First-principles data

According to DFT (r2SCAN), monoclinic Ga4TiO8 (space group C2/m, #12) has an electron density-of-states effective mass of 2.1 m_e, a 300 K effective density of conduction-band states NC of 7.9e+19 cm^-3, an energy of the next conduction band above the lowest one of 0.79 eV, a mh* of 5.1 m_e, a hole DOS mass mdh of 6.4 m_e and a 300 K effective density of valence-band states NV of 4e+20 cm^-3.